Calculated properties

a HfV2O6(110) slab [P42/mnm] (on: cation) was studied in r2SCAN+U, where its E_ads(NH3) on a metal or metalloid ion equals -1.29 eV.